Ag2HgBr4 (space group I-42m), (101) surface, 5.4 Å film by HISS → CBM depth below vacuum 3.9 eV
hexagonal YH3O3, (0001) face, 7.0 Å thick by DFT-HSE06 → γ_surf 0.5 J/m^2
CsCl-type DyAl by DFT-HSE06 → calculated band gap E_g 0.0 eV
Sr2Au3Ga4Bi intermetallic (space group #21), Zn substituting for Au (Zn_{Au}) (5-fold site), substituted fraction x = 1/9 by DFT-r2SCAN → substitutional energy 0.8 eV
PrRuGe (space group P4/nmm) by DFT-PBEsol → net magnetic moment μ 0.7 μB per atom
Pt7Pd2 intermetallic (space group #162) by PET-OMat-S (machine-learned potential) → Hill-averaged shear modulus G_H 40.42 GPa, isotropic Young's modulus in the Voigt–Reuss–Hill (VRH) scheme 114.5 GPa, elastic tensor component C11 298.0 GPa, elastic tensor component C12 198.0 GPa, elastic tensor component C13 186.2 GPa, elastic tensor component C33 306.5 GPa
CaMg2Tl4Al2 (space group C2/m) by DFT-r2SCAN (remark: doubtful: the cell and its end members may not have kept one structure) → mixing enthalpy with respect to C2/m Ca3Tl4Al2 and C2/m Mg3Tl4Al2 2.062 meV atom⁻¹
nickel indium tin antimonide (Ni6In2SnSb) (space group #25), neutral In-site vacancy (V_{In}) (site 1 of 2), supercell size: 30 atoms, reference: pure elements by OFR2 (remark: doubtful: it includes the strain energy of another functional's geometry) → ΔE_f 3.0 eV